* monoclinic ZrO2 in P21/c, Si on Zr's site next to Ti on Zr's site: HSE06 hybrid DFT (remark: the host may rearrange around Si_Zr–Ti_Zr(+3); the host may rearrange around Ti_Zr(+2)) binding energy (positive if they attract) (Si_Zr(+1) + Ti_Zr(+2) → Si_Zr–Ti_Zr(+3)) 0.39 eV
* monoclinic HfO2 in P21/c, La on Hf's site next to Sn on Hf's site: HSE06 hybrid DFT (remark: the host may rearrange around La_Hf(+2)) binding energy (positive if they attract) (La_Hf(+2) + Sn_Hf(0) → La_Hf–Sn_Hf(+2)) 0.42 eV
* monoclinic ordered Hf<sub>0.5</sub>Zr<sub>0.5</sub>O<sub>2</sub> in Pc, pair made of yttrium replacing hafnium and aluminum replacing hafnium, an ordered alloy: r2SCAN meta-GGA binding energy (positive if they attract) (Al_Hf(-1) + Y_Hf(-1) → Al_Hf–Y_Hf(-2)) -0.01 eV
* beta-Ga2O3 in C2/m, S on O's site next to interstitial O: r2SCAN meta-GGA (remark: S_O–O_i(+2) has rearranged away from the named sites) binding energy (positive if they attract) (S_O(+2) + O_i(0) → S_O–O_i(+2)) 2.82 eV
* quartz (SiO<sub>2</sub>) in P3<sub>2</sub>21, pair made of fluorine in an interstitial position and carbon replacing silicon: HSE06 hybrid DFT (remark: C_Si–F_i(0) can rearrange into a lower defect; C_Si–F_i can rearrange into a lower defect; F_i can rearrange into a lower defect) binding energy (positive if they attract) (C_Si(0) + F_i(0) → C_Si–F_i(0)) 1.04 eV
* wurtzite GaN in P63mc, Al on Ga's site next to Cd on Ga's site: r2SCAN meta-GGA binding energy (positive if they attract) (Al_Ga(0) + Cd_Ga(0) → Al_Ga–Cd_Ga(0)) 0.04 eV, binding energy (positive if they attract) (Al_Ga(0) + Cd_Ga(-1) → Al_Ga–Cd_Ga(-1)) 0.05 eV
* alpha-Al<sub>2</sub>O<sub>3</sub> in R-3c, pair made of germanium replacing aluminum and germanium replacing aluminum: HSE06 hybrid DFT (remark: some electrons of Ge_Al–Ge_Al(-4) may be the host's own; some electrons of Ge_Al(-3) may be the host's own) binding energy (positive if they attract) (Fermi level at the conduction band's bottom) -1.11 eV
* β-Si3N4 in P63/m, Mg on Si's site next to Ti on Si's site: HSE06 hybrid DFT binding energy (positive if they attract) (Mg_Si(0) + Ti_Si(0) → Mg_Si–Ti_Si(0)) 0.63 eV, binding energy (positive if they attract) (Mg_Si(-1) + Ti_Si(0) → Mg_Si–Ti_Si(-1)) 0.10 eV, binding energy (positive if they attract) (Mg_Si(-2) + Ti_Si(0) → Mg_Si–Ti_Si(-2)) 0.18 eV
* InGaZnO4 in P2/m, Li on Zn's site next to a vacancy of Ga, an ordered alloy: r2SCAN meta-GGA (remark: the host may rearrange around Li_Zn–v_Ga(-1); Li_Zn–v_Ga can rearrange into a lower defect; the host may rearrange around v_Ga(0); v_Ga can rearrange into a lower defect) binding energy (positive if they attract) (Li_Zn(-1) + v_Ga(0) → Li_Zn–v_Ga(-1)) 0.46 eV
* 4H-SiC in P63mc, Cl on C's site next to a vacancy of C: HSE06 hybrid DFT (remark: Cl_C–v_C(0) has rearranged away from the named sites) binding energy (positive if they attract) (Cl_C(0) + v_C(0) → Cl_C–v_C(0)) 3.08 eV
* periclase (MgO), pair made of hydrogen in an interstitial position and fluorine replacing oxygen: HSE06 hybrid DFT binding energy (positive if they attract) (F_O(+1) + H_i(+1) → F_O–H_i(+2)) -0.38 eV, binding energy (positive if they attract) (F_O(+1) + H_i(-1) → F_O–H_i(0)) 1.90 eV